Simulation summary

## Sn2Ba2Se3Te3 (P-6m2)
PBEsol results
mean atomic volume: 32.7 Å³/atom

## Zr2VRu3Si3 (Amm2)
LDA results
electronic density of states near the Fermi level (within about 0.2 eV): 0.757 states/eV per atom
highest spin magnetic moment among all atomic sites: 0.000 Bohr magnetons

## Mo2NiAg2O8 (P-1)
PBE+U results
mean atomic volume: 14.3 Å³/atom

## C11b AlCr2, ε_[110] = +1%, uniaxial
CHGNet 0.3.0 (machine-learned potential) results
remark: without LO-TO splitting
maximum zone-center phonon frequency (no LO-TO splitting): 315 cm-1

## Nb3Ta5C8 (R-3m)
MACE-MPA-0 (machine-learned potential) results
remark: without LO-TO splitting
maximum zone-center phonon frequency (no LO-TO splitting): 679 cm-1

## silicon carbide (R-3m)
LDA results
bulk modulus B0: 205 GPa
observed: SiC (β (cubic), F-43m): bulk modulus = 224 GPa

## PtAg3 (Pm-3m), +2.25% biaxial strain parallel to (001)
PET-OMAD-S (machine-learned potential) results
mean atomic volume: 16.3 Å³/atom

## Ge2Ti2Te5 (P-3m1), +3% uniaxial strain along [11-20], other dimensions held
rev-vdW-DF2 results
⟨dNN⟩: 2.823 angstrom
d_min(Ge–first shell): 2.920 angstrom
longest center-to-vertex distance in the Ge coordination polyhedron: 3.292 angstrom

## Ni6Si2Ge (P-6), 20 GPa
LDA results
electronic density of states near the Fermi level (within about 0.2 eV): 0.382 states/eV per atom

## Mn3Cd2MgTe6 (P4/mmm), 1 GPa
PBEsol results
lattice parameter a: 4.081 angstrom
unit cell dimension c: 17.50 angstrom
density: 6.719 g/cm3
⟨dNN⟩: 2.877 angstrom
d_min(Cd–first shell): 2.886 angstrom
longest center-to-vertex distance in the Cd coordination polyhedron: 2.974 angstrom

## Al2B2N3Sb (Amm2)
RPBE results
electronic density of states near the Fermi level (within about 0.2 eV): 0.165 states/eV per atom

## MnNiPI (P3m1)
r2SCAN results
remark: doubtful
electronic density of states near the Fermi level (within about 0.2 eV): 0.454 states/eV per atom
⟨vF⟩: 2.847 10⁵ m/s
spin polarisation of the electronic states near the Fermi level: 86.68 %
highest spin magnetic moment among all atomic sites: 3.809 Bohr magnetons

## In8P3As5 (Pm), -1% biaxial strain parallel to (001)
HSE06 results
computed minimum direct band gap: 0.759 eV

## Zr3CN2 (P-3m1), +1% biaxial strain in the (0001) plane
PBEsol results
strain perpendicular to the (0001) plane: -0.667 %

## Ta2HfC2Si (P3m1), shear strain of +1.5% between the [0001] and [1-100] directions
PBE results
computed band gap: 0.00 eV

## MgCd2ZnO4 (Pm)
HSE06@PBE results
computed minimum direct band gap: 2.000 eV

## AlInNi2 (P4/mmm)
PBE results
mean atomic volume: 14.0 Å³/atom

## SnGe3S2Se2 (Imm2)
PBE results
directionally averaged hole effective mass (harmonic mean): 0.139 m_e

## Sb2SSeI2 (P2_1/m), ε_[001] = -1.6%, uniaxial
PBE+D3(BJ) results
computed band gap: 1.32 eV

## Ge4Se3Te (Pm), -2% biaxial strain parallel to (001)
PBE0@PBE results
computed band gap: 1.04 eV

## monoclinic aluminium niobate, +3% biaxial strain parallel to (100)
PBE results
longest center-to-vertex distance in the Al coordination polyhedron: 2.030 angstrom
strain perpendicular to the (100) plane: -2.383 %

## zinc silicon nitride (R3m)
WC results
directionally averaged hole effective mass (harmonic mean): 0.573 m_e

## PbSc2S4 (Pnma), ε_[001] = +1%, uniaxial
MACE-MPA-0 (machine-learned potential) results
strain energy: 0.575 meV per atom
longitudinal stress in uniaxial tension (+) or compression (−): 0.818 GPa

## Sn2Si3Ge5 (C2)
GLLB-SC results
directionally averaged hole effective mass (harmonic mean): 0.112 m_e

## Pt2ThGe2 (P4/nmm), +2% biaxial strain in (001), no Poisson relaxation
r²SCAN+D3(BJ) results
electronic density of states near the Fermi level (within about 0.2 eV): 0.374 states/eV per atom
strain energy: 15.46 meV per atom
direction-averaged in-plane stress σip (positive for tension): 6.231 GPa

## WTiN2 (P-6m2), +1% biaxial strain parallel to (0001)
PBE results
⟨vF⟩: 2.452 10⁵ m/s
strain energy: 4.310 meV per atom
direction-averaged in-plane stress σip (positive for tension): 6.764 GPa

## RuZrBa2O6 (Fm-3m)
PBEsol results
bulk modulus B0: 177 GPa

## rock-salt vanadium monocarbide
PBEsol results
ΔHf: -0.53 eV atom⁻¹
observed: formation enthalpy = -100.9 kJ/mol (NaCl type)

## Ge3Sn3N8 (P-6)
PBEsol results
mean atomic volume: 14.2 Å³/atom

## Ba2OTe (P3m1), at 3 GPa
SevenNet-0 (machine-learned potential) results
lowest optical phonon frequency at Γ (imaginary shown as negative): 30.43 cm-1

## Al6NP2As3 (P3m1)
PBEsol results
ΔHf: -0.46 eV atom⁻¹

## ZrTaC2 (P4/nmm)
PBEsol results
remark: doubtful
electronic density of states near the Fermi level (within about 0.2 eV): 0.246 states/eV per atom